First-principles data

According to r²SCAN+rVV10, K2AtCl [R-3m] has a volume per atom of 37.6 Å³/atom. At the r2SCAN level, Ti3Rh2Zn [P4/mmm] shows an average volume of titanium atoms by Bader partitioning of 10.2 Å³, an average volume of rhodium atoms by Bader partitioning of 20.5 Å³ and an average volume of zinc atoms by Bader partitioning of 17.7 Å³.